At the DFT-PBEsol level, GaO (gallium monoxide) in Imm2, orthorhombic shows a low-frequency dielectric constant of 8.3.
At the PBEsol+SOC level, CaLaZn3In in P3m1, trigonal shows a N(E) within ~0.2 eV of E_F of 0.798 states/eV per atom.